First-principles data

ZnInGaO4 in R3m, vacancy on O's site, ordered model, (1 Ga + 3 Zn)-coordinated O site, neutral, 1e20 defects/cm³ by PBEsol (partly with r2SCAN force constants) + T-matrix and Boltzmann transport (remark: the same calculation in r2SCAN missed its lab check; the real, disordered material conducts heat much less well; a lower structure may have been missed; this charge state may not be the stable one) -> mean defect-induced phonon scattering rate at 0.5 THz 0.067 ns⁻¹, mean defect-induced phonon scattering rate at 1 THz 1.3 ns⁻¹, mean defect-induced phonon scattering rate at 1.5 THz 12 ns⁻¹, mean defect-induced phonon scattering rate at 2 THz 87 ns⁻¹, mean defect-induced phonon scattering rate at 3 THz 85 ns⁻¹, mean defect-induced phonon scattering rate at 4 THz 73 ns⁻¹
amorphous SiO2 with 4.1 OH/nm², reaction O-H* + GeH4 → O-GeH3* + H2, 1.45 nm² cell by rev-vdW-DF2//r2SCAN+rVV10 (remark: not checked against measurements; one patch of a glass that a learned potential made; the slab has a lower form) -> reaction energy to the adsorbed products, relative to the separated reactants -0.24 eV, ΔE_rxn (separated reactants → separated products) -0.19 eV, E_des of the gaseous product 0.05 eV
hydroxylated monoclinic ZrO2(-111), with 4.5 bridging OH per nm², reaction MoOF4 → MoOF3* + F*, 1.33 nm² cell, gas at 10 Pa by transition-state theory on optB88-vdW//r2SCAN+rVV10 (remark: r2SCAN+rVV10 missed its lab check on sticking probabilities; includes a rearrangement of the surface; with estimated vibrations) -> decadic logarithm of the rate coefficient in s⁻¹ for reaction out of the adsorbed state at 250 °C 1.1
free-standing (001) slab of tetragonal (P42/nmc) HfO2 with 5 cation layers, indexed on a 3.6 × 3.6 × 5.2 Å cell, bare by r2SCAN+rVV10 (remark: not checked against measurements; it may have no barrier to the lower form; only metastable) -> cation Bader charge averaged over cation layer 1 on both sides (layer 1 = outermost) 2.59 e, cation Bader charge averaged over cation layer 2 on both sides (layer 1 = outermost) 2.65 e, cation Bader charge averaged over cation layer 3 on both sides (layer 1 = outermost) 2.66 e
the gas-phase reaction Mo(CO)5 + Si(NH2)(OSiH3)3 → MoH(NHSi(OSiH3)3)(CO)5, second reactant: a molecular model of an amino group on oxide; surface modeled: silicon oxynitride by PW6B95-D3(BJ)//ωB97X-D3(BJ) (remark: not checked against measurements; the pair has a much lower bound form, so the molecule may stay on the site instead; the product's new H bridges the metal and a ligand's carbon) -> heat of reaction ΔH at 298 K 48.2 kJ/mol
reaction Rh(cod)(Cp)* + O* → Rh(Cp)* + cyclo[CH(O)CH2CH2CHCHCH2CH2CH]* on Rh(111), cod: 1,5-cyclooctadiene by harmonic transition-state theory on optB88-vdW//rev-vdW-DF2 (remark: the same calculation in rev-vdW-DF2 missed its lab check on barriers; the path may rise further; only an estimate, as no saddle converged) -> 200 °C forward rate constant per site at unit coverages, log10(k/s⁻¹) 1.3, 300 °C forward rate constant per site at unit coverages, log10(k/s⁻¹) 3.2, 400 °C forward rate constant per site at unit coverages, log10(k/s⁻¹) 4.5, log10 of the reverse rate constant in s⁻¹ at 300 °C, per site at unit coverages -2.6
aqueous [Ta(C7H5O2)(OH)4(H2O)], distorted octahedral, singlet, ligand bound by 1 carboxyl O; ligand, in any protonation state: benzoate by B3LYP-D4/C-PCM with no outer waters -> distance from the most positive H to its bonded O atom 0.971 Å, ZPE 474.0 kJ/mol, number of atoms directly bonded to the tantalum atom 6
one added water molecule (whole or as two hydroxyls) in amorphous In-Ga oxide (In:Ga = 1:1), at a site beside a void where it rests at charge 0 as two hydroxyls, with O bonded to In at 2.15 Å, Ga at 2.19 Å, In at 2.34 Å, and O bonded to In at 2.21 Å, In at 2.29 Å by HISS (remark: a learned potential made the glass; not checked against measurements, and a related check on crystals missed; one site in one model) -> energy change on splitting the molecule into two hydroxyl groups -0.47 eV
Gd- and F-doped o-Hf0.5Zr0.5O2 (Pca2₁), Gd on 6.25% of cation sites and F on 3.12% of anion sites, stress-free, one quasi-random Hf15Zr15Gd2O62F2 cell, uniform polarization reversal with the polar and spacer layers swapping roles by HSE06 on r2SCAN+rVV10 geometries (remark: not checked against measurements) -> polarisation switching barrier 67.9 meV per formula unit
CHF3 adsorbed on Si(111), with one H on each top Si atom, coverage 0.87 per nm², intact by HSE06-D3//r2SCAN+rVV10 (remark: not checked against measurements) -> adsorption energy, negative when adsorption is favourable -0.14 eV
Bi2Ta3S6 in P63/mcm, #193, r2SCAN structure by r2SCAN -> average Fermi velocity 4.54 ×10⁵ m/s
SiI3OCH(CH3)2/C54-TiSi2(131) (Si/Ti-terminated, axis convention a < b < c) by detailed balance with unit sticking on r2SCAN+rVV10//rev-vdW-DF2 (remark: the same calculation in rev-vdW-DF2 missed its lab check on binding energies; an adsorbate has partly split; some starts fell apart, so it may be short-lived) -> log10 k_des (s⁻¹) at 200 °C -10.9, log10 k_des (s⁻¹) at 300 °C -5.8, log10 k_des (s⁻¹) at 400 °C -2.3
HfRuSi in P-62m, #189, r2SCAN structure by HSE06 + Boltzmann transport with a constant relaxation time (remark: the same calculation in r2SCAN missed its lab check on Hall coefficients for a constant mean free path; so anisotropic that a polycrystal's value can lie far from the mean) -> ordinary low-field Hall coefficient RH for B ∥ a at 295 K (negative for electrons) -0.741 ×10⁻¹⁰ m³/C, RH (ordinary, B → 0, B ∥ c, T = 295 K, negative if electron-like) -9.83 ×10⁻¹⁰ m³/C, ordinary Hall effect (OHE) coefficient averaged over orientations at 295 K (weak field, negative for electrons) -3.77 ×10⁻¹⁰ m³/C
NH2/NH-terminated β-Si3N4(0001) (6.0 NH2 nm⁻², 6.0 NH nm⁻²), band of the rock of NH2 bonded to Si (mixed with the bend of NH bonded to two Si; 7 modes per cell) at the reacting site before the step N-MoF5* + N2H4 → N-MoF4(NHNH2)* + HF (earlier: MoF6 binds at N-H and loses F as HF; one surface proton had also moved), 1.5 nm² cell by r2SCAN+rVV10 (remark: such values missed their lab check in r2SCAN+rVV10; less sure, as it couples to atoms that were held) -> intensity-weighted ⟨ν̃_harm⟩ 836 cm-1, harmonic band position after H → D exchange 658 cm-1
sapphire (Al2O3), Cd-for-Al substitution (Cd_Al), charge -1, atom: O with 3 Al at 1.81 to 1.93 Å and 1 Cd at 2.32 Å, 2.3 Å from the defect by HSE06 ΔSCF on r2SCAN geometries (remark: such values missed their lab check) -> ΔBE(O 1s) vs. defect-free bulk -1.05 eV
bare Mo(110) surface, full inhibitor layer of butanal (bound by butanal → C4H7O* + ½ H2), 1.54 nm² cell, 5.9 molecules per nm² by rev-vdW-DF2//r2SCAN+rVV10 (remark: r2SCAN+rVV10 missed its lab check on layers' densities and losses) -> reaction energy per molecule, averaged over the layer -1.44 eV, reaction energy of re-inserting the least stable molecule into the layer -0.43 eV
N_O in amorphous Ga-Zn oxide (Ga:Zn = 1:5), at an O site originally bonded to Ga at 1.87 Å, Zn at 2.02 Å, Zn at 2.03 Å, Zn at 2.12 Å by HSE06 (relaxed in HSE06) (remark: a learned potential made the glass; not checked against measurements, and a related check on crystals missed; one site in one model) -> effective Hubbard correlation energy U of the defect 0.28 eV
gaseous MoCl2(OEt)⁺, triplet, cation of: dichloro(ethoxo)molybdenum by B2GP-PLYP-D3(BJ)//ωB97X-D3(BJ) (remark: the singlet is spin-contaminated, so the true gap is probably about twice this) -> ΔE(triplet → singlet) excluding zero-point energy 0.26 eV
intermediate of the gas-phase reaction RuCp2 + SiF(OSiH3)3 → RuCpF + Si(OSiH3)3(cyclo[CHCHCHCHCH]), singlet, with both the old and the new bonds; second reactant: a molecular model of a fluoride; surface modeled: silica by PW6B95-D3(BJ)//ωB97X-D3(BJ) (remark: not checked against measurements) -> enthalpy minus the summed enthalpies of the isolated reactants, all at 298 K 228.7 kJ/mol
AlN(10-10) surface with each top-layer Al capped by one NH2 and each top-layer N by one H, band of the antisymmetric Al-N stretch of NH bonded to three Al (mixed with the skeletal bend at NH bonded to three Al; one mode per cell) at the reacting site after the step N-H* + HfCl4 → N-HfCl3* + HCl, 0.9 nm² cell by r2SCAN+rVV10 (remark: noisy force constants; the product may have lower forms; less sure, as it couples to atoms that were held) -> harmonic frequency ω 700 cm-1
the reaction Al(N(CH3)2)Cl* → AlCl* + N(CH3)2* on Al/Rh-terminated RhAl(110) by r2SCAN+rVV10//rev-vdW-DF2 (remark: this method puts whole depositions too far uphill) -> reaction energy at infinite separation of the adsorbed species 0.41 eV
face-centered cubic Ir, migration of the Cr_Ir–V_Ir pair, path: the lowest for long-range travel by RPBE -> migration energy 2.29 eV
Si0.5Ge0.5(100)-(2×1), with one Cl on each dimer atom, reaction Cl* + SiH4 → H* + SiH3Cl, 1.22 nm² cell, gas at 10 Pa by transition-state theory on rev-vdW-DF2//r2SCAN+rVV10 (remark: this method missed its lab check on sticking probabilities; one random arrangement of the alloy) -> log₁₀ of the net reaction rate per surface site (s⁻¹) at 150 °C, side reactions ignored -11.8, log₁₀ of the net reaction rate per surface site (s⁻¹) at 250 °C, side reactions ignored -9.2, log₁₀ of the net reaction rate per surface site (s⁻¹) at 350 °C, side reactions ignored -7.4, log₁₀ of the net reaction rate per surface site (s⁻¹) at 450 °C, side reactions ignored -6.1
MoSi2 in I4/mmm, #139, Ti-for-Si substitution (Ti_Si) by r2SCAN + defect scattering theory (remark: not checked against measurements; only the initial slope, as a whole at.% may add far less) -> isotropic average of the dilute-limit defect resistivity per at.% 14.8 μΩ cm per at.%, specific residual resistivity along the a axis (dilute limit) 10.2 μΩ cm per at.%, Δρ0,c per at.% in the dilute limit 23.8 μΩ cm per at.%